First-principles data

When ScAlO3 (space group C2/m, monoclinic) (on the lattice of GaAlO3) is calculated with r2SCAN, the calculated minimum direct energy gap is 4.793 eV. When marcasite-type OsP2 is calculated with GW (G₀W₀@LDA), the calculated minimum direct energy gap is 0.706 eV.